Computed values

formula & symmetry & system & theory & remark & result \\
\hline
cubic Cs$_{2}$LiIrC$_{6}$N$_{6}$ & Fm-3m, #225 & (001) biaxial strain, ε$_{∥}$ = +3.6%, ε$_{⊥}$ = 0 & DFT-LDA & doubtful & CBM effective mass 1.67 m0 \\
trigonal ordered In$_{0.25}$Ga$_{0.75}$Te$_{0.25}$Se$_{0.75}$ & P3m1, #156 & at 6 GPa & r2SCAN+D4 & without LO-TO splitting & top zone-centre optical mode 323 1/cm \\